Calculated properties

We ran r2SCAN with spin–orbit coupling on p-type carriers in ordered Mg₀.₅Hg₀.₂₅Cd₀.₂₅Se (space group I4̄2m) and found that its highest power factor normalised by the relaxation time at 300 K with a Seebeck coefficient of magnitude no less than 100 microvolts per K is 8.6 ×10¹⁰ W/(m K² s).